{"compound": "TiY4Si2O9F6", "space_group": "Cmcm", "method": "r²SCAN", "computed least direct gap [eV]": 3.29}